1. monoclinic ZrO2 (space group P21/c), Mg on Zr's site, charge -1, spin 1/2, about C1 symmetry: r²SCAN on HSE06 geometries (remark: this charge is never the stable one) total spin population on the Mg atoms 0.00 electrons, total spin population on the O atoms 1.04 electrons, total spin population on the Zr atoms -0.04 electrons
2. B1 magnesium oxide, phosphorus replacing oxygen (P_O), charge +1, spin 1, about D3d symmetry: DD-PBE0 on HSE06 geometries total spin population on the Mg atoms 0.25 electrons, total spin population on the O atoms 0.55 electrons, total spin population on the P atoms 1.20 electrons